| crystal | case | method | remark | result |
|---|---|---|---|---|
| low-cristobalite SiO2(101) with 4.9 single silanol groups per square nanometre | reaction Cr(CO)6 → Cr(CO)5* + CO (neutral ligand's displacement), 1.63 nm² surface cell | ωB97M-V//r²SCAN+rVV10 | not checked against measurements | E_ads before reaction (negative = bound) -0.55 eV; reaction energy from separated reactants to separated products 0.50 eV; energy of the separated products relative to the separated reactants, at the best site found 0.46 eV; reaction energy from separated reactants to adsorbed products, before desorption 0.33 eV; desorption energy of the gaseous product 0.17 eV |
| otherwise Cl-saturated Ge(001)(2×1) | reaction Ge2H6(g) → Ge2H5* + H* (dissociative adsorption) at the two atoms of one dimer (bare Ge and bare Ge), 2.56 nm² surface cell | rev-vdW-DF2//r²SCAN+rVV10 | not checked against measurements | E_ads before reaction (negative = bound) -0.79 eV; energy change on going from the separated reactants to the product -1.54 eV |
| Si(111)-(2×2) in the adatom/rest-atom reconstruction, adsorbate-free | etch step CF4(g) → CF3 (on 1 Si) + F (on 1 Si), with the surface's Si-Si parted (CF4 breaking its C-F bond), 1.54 nm² surface cell | HSE06-D3(BJ)//r²SCAN+rVV10 | not checked against measurements | E_ads before reaction (negative = bound) -0.16 eV; energy change from the separated reactants to the product -1.97 eV; ΔE of the same dissociation (separated reactants → most stable product found, not necessarily bonded as written) -2.96 eV |